First-principles data

crystal & symmetry & functional & remark & result \\
\hline
Sr2Pd6P & C2/m & r2SCAN & - & V$_{zz}$(Sr) 1.69 ×10²¹ V/m²; electric field gradient asymmetry η at the strontium nucleus 0.31; Sr quadrupolar coupling constant C$_Q$ (absolute value) 12.4 MHz; highest NQR transition frequency for Sr 2.06 MHz; V$_{zz}$(P) -2.46 ×10²¹ V/m²; electric field gradient asymmetry η at the phosphorus nucleus 0.68 \\
BiNiTe & Pmn21 & r2SCAN & - & V$_{zz}$(Bi) 56.8 ×10²¹ V/m²; electric field gradient asymmetry η at the bismuth nucleus 0.01; Bi quadrupolar coupling constant C$_Q$ (absolute value) 580 MHz; highest NQR transition frequency for Bi 96.6 MHz; V$_{zz}$(Ni) 1.89 ×10²¹ V/m²; electric field gradient asymmetry η at the nickel nucleus 0.02 \\
orthorhombic Sr$_2$AgZn$_3$ & Imm2 & r2SCAN & - & mean atoms-in-molecules (AIM) charge on Sr 1.36 e; mean atoms-in-molecules (AIM) charge on Ag -0.93 e; mean atoms-in-molecules (AIM) charge on Zn -0.60 e \\
NaAg2HfF8 & P2/m & r2SCAN+rVV10 & - & energy above the hull (EAH) 94 meV atom⁻¹; cohesive energy 4.47 eV/atom; density 5.25 g cm⁻³; formation energy with SOC -2.696 eV/atom \\
trigonal Ba$_3$Fe$_2$TiO$_9$ & P$\bar{3}$m1 & r2SCAN+U & - & μ_0M_s 0.18 T \\
tetragonal MgCo$_5$Ga$_4$ & P4/mmm & r2SCAN & - & bulk modulus K 130 GPa \\
monoclinic NiCu & Cm & r2SCAN & metallic, and in good metals electrons carry most of the heat & ratio of bulk to shear moduli (K/G) 2.70; longitudinal sound velocity 5.50 km/s; transverse sound velocity 2.74 km/s; average acoustic velocity 3.07 km/s; characteristic Debye temperature Θ 412 K; minimum phonon thermal conductivity 1.2 W/m-K \\
orthorhombic Sc$_3$Mg$_2$Ni$_2$ & Cmmm & r2SCAN & - & DOS at E$_F$ 0.62 per eV per atom \\